* Ta((CH3)3CN)(N(CH3)2)3(NH3) adsorbed on N-terminated ε-TaN(10-11): rev-vdW-DF2 max. Ta-N bond length (adsorbate) 2.61 Å, max. C-N bond length (adsorbate) 1.49 Å